First-principles data

Q: What does r²SCAN give for a 2D sheet of GaTe (gallium telluride) (uniaxial ΔL/L_0 = +1.5% along the in-plane direction orthogonal to a shortest lattice vector)?
A: The ionization energy is 5.49 eV.

Task: estimate the PBE0@PBE result for a 2D sheet of Mo3Se5Te (remark: doubtful).
Answer: ionization energy 5.55 eV

Task: estimate the HSE06@PBE result for a sheet of Sb2S3.
Answer: ionization energy 6.22 eV

Task: estimate the r²SCAN+rVV10 result for a 2D sheet of CdTeMoO6.
Answer: ionization energy 8.29 eV

Task: estimate the HSE result for a 2D sheet of SnPt2S6 (tin platinum sulfide).
Answer: ionization energy 6.80 eV

Task: estimate the r²SCAN result for a 2D sheet of SnZrP2Cl2 (remark: doubtful).
Answer: ionization energy 5.94 eV

Task: estimate the r²SCAN result for a 2D sheet of GaIn4AlTe3Se3 (both in-plane lattice constants changed by +1.5%) (remark: doubtful).
Answer: ionization energy 5.64 eV

Q: What does HSE give for a 2D sheet of Sn2S3Se (uniaxial strain of +1.5% parallel to the shortest primitive vector)?
A: The ionization energy is 6.89 eV.